Computed values

Task: estimate the LAK on r2SCAN geometries result for an In atom (neighbours O at 2.07, 2.07, 2.09 and 2.13 Å; H at 2.28 Å; nearest metal Zn at 3.22 Å; 2.28 Å from the defect) at interstitial H (charge 0; as H on metal; nearest metals Zn at 1.7 Å, In at 2.3 Å, In at 2.5 Å, In at 3.1 Å and Zn at 3.2 Å) in amorphous In-Ga-Zn oxide (In:Ga:Zn = 5:1:6) (remark: a learned potential made the glass; the structure isn't a minimum in HSE06; the isotropic part lacks core polarization; this form is never the stable one in HSE06).
Answer: Fermi contact term for ¹¹⁵In -153 MHz, principal ¹¹⁵In hyperfine coupling constant of least magnitude -143 MHz, second-strongest principal hyperfine coupling to the indium-115 nucleus -156 MHz and ¹¹⁵In hyperfine coupling tensor principal component (largest in magnitude) -158 MHz

Task: estimate the r²SCAN result for an In atom (neighbours O at 2.02, 2.08, 2.13, 2.25 and 2.30 Å; nearest metal Zn at 2.98 Å; 5.04 Å from the defect) at an O vacancy (charge +1; the missing O was bonded to 1 In, 1 Ga and 1 Zn; nearest metals Ga at 1.9 Å, Zn at 2.3 Å, In at 2.5 Å, Zn at 3.2 Å and In at 3.4 Å) in a-InGaZnO4 (remark: not checked against measurements; a learned potential made the glass; it may ionize in a larger cell; this method's Ga and In couplings were 30 to 70% too small in two measured radicals; the isotropic part lacks core polarization; this form is never the stable one in HSE06).
Answer: Fermi contact term for ¹¹⁵In 272 MHz, principal ¹¹⁵In hyperfine coupling constant of least magnitude 268 MHz, second-strongest principal hyperfine coupling to the indium-115 nucleus 268 MHz and ¹¹⁵In hyperfine coupling tensor principal component (largest in magnitude) 281 MHz